Calculated properties

| Crystal | Space group | Functional | Remark | E$_{form}$ [eV/atom] |
|---|---|---|---|---|
| Y$_2$TaNbO$_8$ | P2 | SOGGA11 | - | -2.88 |
| Pb2AlNbO6 | Fm-3m | LDA | doubtful: it includes the strain energy of another functional's geometry | -2.49 |
| ScInTe3 | Cmc21 | rVV10 | - | -0.71 |
| ZnCdTi4O10 | Amm2 | optB86b-vdW | doubtful: it includes the strain energy of another functional's geometry | -2.69 |
| HfTiWN$_3$ | I4mm | PBEsol | - | -1.26 |
| Ti$_3$VC$_2$Sb$_2$ | P3m1 | PBEsol | - | -0.69 |
| KAlSnO4 | I-4 | LDA | doubtful: it relaxed to a cell whose proportions differ from the given one's by over 8% | -2.37 |
| Mg$_2$SnGeSe$_6$ | R3 | PBEsol | - | -0.58 |
| NaSrAs | F$\bar{4}$3m | LDA | - | -0.87 |
| Hf$_2$SnSe$_4$Te$_2$ | P3m1 | r2SCAN+rVV10 | - | -1.01 |
| Zr$_2$TaRu$_6$Sn$_3$ | Cmmm | PBEsol | - | -0.38 |
| GaAl$_2$P$_3$ | C222 | r2SCAN | - | -0.67 |
| Ag$_3$Zn$_5$ | Cmmm | HSE06 | doubtful: it includes the strain energy of another functional's geometry | -0.03 |
| Y$_4$AgZn | P4/mmm | PBEsol | - | -0.21 |
| Cu4Zn2SiGeSe5S3 | P1 | PET-OMat-S (machine-learned potential) | - | -0.43 |
| YScAg4 | C2/m | SG4 | - | -0.31 |